[WC] Cu₃Pt₂Ag₄ [Fmm2] (remark: doubtful: it includes the strain energy of another functional's geometry): energy of mixing from Pt5Ag4 and Cu5Ag4 in the I4/mmm structure = -37.75 meV/atom
[r²SCAN-L] Ga₂Al₃N₂P₃ [P1]: calculated widest gap near the Fermi level = 0.400 eV, calculated gap between filled and empty levels = 0.400 eV
[PET-MAD-S 1.6 (machine-learned potential)] LaZn₂GaAl [Imm2]: volume = 19 Å³ per atom
[GGA-PBEsol] Y₂AuIn₈ [Cmmm], point defect Zr(Y), substitution level 1/6 (remark: doubtful): substitution energy = 1.2 eV
[HSE] SnSeTe [C2]: median energy of the optical transitions = 2.321 eV
[HSEsol] Al₂Mo₄W [R3m]: calculated band gap = 0.0 eV
[rSCAN] IrAsTe [Pmn2₁], point defect Ir(Te)[0], pure-element reservoirs, 24-atom supercell (remark: doubtful: it includes the strain energy of another functional's geometry): defect formation energy = 2.9 eV
[M08-HX] PdAgO₂ [P2/m]: calculated widest gap near the Fermi level = 4.079 eV, calculated gap between filled and empty levels = 4.079 eV
[r²SCAN+SOC] Sc₃PTe [P2₁/m]: density of states within about 0.2 eV of the Fermi level = 0.782 states/eV per atom
[GGA-PBEsol] Y₄AgAl₃, film, in (110) orientation,, thickness ~10 Å, In replacing the outermost Al atoms: work function = 3.5 eV
[r²SCAN] Y₂CoAg [P4/mmm], point defect Ni(Co), substitution level 1/8: density of states within about 0.4 eV of the Fermi level = 0.606 states/eV per atom, spin polarisation near the Fermi level = 7.59 %, net spin moment of the cell = 5.893 μB, largest spin moment on one atom = 1.414 μB
[HISS] BSe [Fmm2], 2D sheet, 2 layers thick (remark: doubtful): mean electron mass = 0.28 electron masses
[rev-vdW-DF2] MnS2 [R-3m], sheet, 2 layers: net moment = 0.9 μB per atom
[GGA-PBEsol] AuCuIn, film, in (001) orientation,, approximately 14 Å thick, indexed in the ordered unit cell, with Al on the outermost In sites: work function = 4.7 eV
[WC] Ba₂NH [P3̄m1], (112̄0)-oriented surface, slab thickness = 5.8 Å: ionization potential = 2.0 eV
[r²SCAN] Hf₂TaMoGe₂ [Pmc2₁]: volume = 18 Å³ per atom
[v2-sregTM] Ti3Al3Si2C4 [P-3m1], neutral Al-on-Si antisite, 48-atom cell (remark: doubtful: the cells may differ in a second way, such as a distortion that only some of them made, so their differences needn't come from the stated change): density of states within about 0.4 eV of the Fermi level = 0.272 states/eV per atom
[LDA] TiMnRuSn [F-43m], (110) surface, 8.7 Å film: work function = 4.6 eV
[MACE-MPA-0 (machine-learned potential)] Ta₆CrRu [I4/mmm], (1 0 0)-oriented surface, slab thickness = 11.2 Å: surface energy = 2.4 J/m²
[HISS] Ti₅Sn₄ [P6₃/mcm], point defect v(Sn)[0] (9-fold site), 36 atoms per supercell: density of states within about 0.4 eV of the Fermi level = 0.583 states/eV per atom
[GGA-PBEsol] CsBeCl3 [C2/m], I substituting for Cl (3-fold site), 1 in 18: calculated widest gap near the Fermi level = 4.943 eV, calculated gap between filled and empty levels = 4.943 eV
[MS0] In₂CrTeO₈ [Cmmm]: calculated band gap = 0.8 eV
[r²SCAN] Nb₃Mo [P4/mmm]: density of states within about 0.4 eV of the Fermi level = 1.098 states/eV per atom
[PET-OMat-S (machine-learned potential)] Ag₂CuSbS₄ [I4̄2m], point defect I(S), substitution level 1/16: substitution energy = 0.0 eV
[WC] KAuCl₂ [P6₃/mmc], (112̄0)-oriented surface, slab thickness = 5.0 Å: electron affinity = 1.9 eV
[GGA-PBEsol] NaLi₃Ti₄Ir₄Sn₄ [P4̄3m]: hole mass (harmonic mean over directions) = 0.839 m_e, shear modulus (Hill average) = 71.10 GPa, Young's modulus (Hill average) = 184.6 GPa, highest zone-centre vibration of the computed cell = 413.8 cm⁻¹, median energy of the optical transitions = 2.832 eV, energy of mixing from LiTiIrSn and NaTiIrSn in the F-43m structure = 6.466 meV/atom
[r²SCAN] Ag₂GaBO₄ [I4̄], (1 0 0)-oriented surface, slab thickness = 7.3 Å: surface energy = 1.3 J/m²
[r²SCAN+rVV10+SOC] Hf₂PbC MAX phase, (112̄0)-oriented surface, slab thickness = 6.7 Å: work function = 3.7 eV
[r²SCAN+D3(BJ)-ATM] Sc₆C₂PSe₃ [P1̄], point defect Scᵢ[0], pure-element reservoirs, 36-atom supercell: defect formation energy = 4.3 eV
[GGA-PBEsol] ThRuSi₃ [I4mm], point defect As(Si) (4-fold site), substitution level 1/15: density of states within about 0.4 eV of the Fermi level = 0.406 states/eV per atom
[HSE] ZnGeO₃ ilmenite, point defect Nb(Ge), doped with 7.14% niobium: calculated widest gap near the Fermi level = 3.487 eV, calculated gap between filled and empty levels = 0.989 eV, net spin moment of the cell = 1 μB, largest spin moment on one atom = 0.552 μB
[LDA] HfVAu₄ [P4/mmm]: density of states within about 0.2 eV of the Fermi level = 0.815 states/eV per atom, spin polarisation near the Fermi level = 58.65 %, largest spin moment on one atom = 1.584 μB